When Y3Sc2AlN6 (space group P3m1) (P3m1 order with 14% unlike pairs) is calculated with PBE, the energy relative to the P3m1 order with 29% unlike pairs is 6.395 meV/atom.